Calculated properties

| crystal | symmetry | functional | result |
|---|---|---|---|
| rhombohedral Ca1 Cd2 Cl6 | R3 | r²SCAN+rVV10 | mean Bader basin volume (Ca) 13.2 Å³; mean Bader basin volume (Cd) 15.9 Å³; mean Bader basin volume (Cl) 31.0 Å³ |
| monoclinic Nb1 O8 P2 Rb1 | P2₁/c | r²SCAN | mean Bader basin volume (Rb) 27.1 Å³; mean Bader basin volume (Nb) 9.3 Å³; mean Bader basin volume (P) 2.8 Å³; mean Bader basin volume (O) 17.0 Å³ |
| orthorhombic Ca2 In1 Si1 | Amm2 | r²SCAN | mean Bader basin volume (Ca) 15.9 Å³; mean Bader basin volume (In) 39.4 Å³; mean Bader basin volume (Si) 38.7 Å³ |
| tetragonal Ga1 P2 Pd7 | I4/mmm | r²SCAN | mean Bader basin volume (Pd) 15.9 Å³; mean Bader basin volume (Ga) 12.5 Å³; mean Bader basin volume (P) 12.7 Å³ |
| perovskite NaSbO3 | Pnma | r²SCAN | mean Bader basin volume (Na) 7.5 Å³; mean Bader basin volume (Sb) 8.7 Å³; mean Bader basin volume (O) 13.4 Å³ |
| tetragonal Al2 Ba1 Pd2 | I4/mmm | r²SCAN | mean Bader basin volume (Ba) 26.2 Å³; mean Bader basin volume (Pd) 31.9 Å³; mean Bader basin volume (Al) 9.8 Å³ |
| monoclinic Ca2 P2 Zn1 | P2₁/c | r²SCAN | mean Bader basin volume (Ca) 14.2 Å³; mean Bader basin volume (Zn) 14.4 Å³; mean Bader basin volume (P) 33.4 Å³ |
| tetragonal Co2 Na5 S5 | I4mm | r²SCAN | mean Bader basin volume (Na) 9.9 Å³; mean Bader basin volume (Co) 12.5 Å³; mean Bader basin volume (S) 34.7 Å³ |
| cubic Cl12 K1 Pu4 | Im3̄ | r²SCAN+U | mean Bader basin volume (K) 22.8 Å³; mean Bader basin volume (Pu) 21.6 Å³; mean Bader basin volume (Cl) 34.7 Å³ |
| C9H10N2O4S | P21 | r²SCAN+rVV10 | mean Bader basin volume (C) 8.5 Å³; mean Bader basin volume (H) 4.8 Å³; mean Bader basin volume (O) 15.2 Å³; mean Bader basin volume (N) 16.8 Å³; mean Bader basin volume (S) 23.9 Å³ |
| orthorhombic Au1 Ca1 O6 Pt2 | Cmmm | r²SCAN | mean Bader basin volume (Ca) 11.3 Å³; mean Bader basin volume (Pt) 13.9 Å³; mean Bader basin volume (Au) 17.9 Å³; mean Bader basin volume (O) 11.0 Å³ |
| rhombohedral Li4 Pt3 Si1 | R32 | r²SCAN | mean Bader basin volume (Li) 3.5 Å³; mean Bader basin volume (Pt) 30.1 Å³; mean Bader basin volume (Si) 9.4 Å³ |